First-principles data

| crystal | system | functional | remark | charge state at the electrode's Fermi level [e] | number of Bader electrons that the electrode gains from the defect | Bader charge of the F atom [e] |
|---|---|---|---|---|---|---|
| interstitial F in a stack of amorphous HfO2 sandwiched between TiN(001) electrodes | site 9.1 Å from the electrode's outer plane (interface 2, in a-HfO2), 8.6×10¹³ /cm² | LAK | one site in one model; the defect moves or rebonds away from this site | -1 | -0.42 | -0.82 |